With HSE06, we obtain for hexagonal Ga₂AlN₂P [P6₃mc] (uniaxial [1-100] strain of -1.5%) a calculated band gap of 0.00 eV.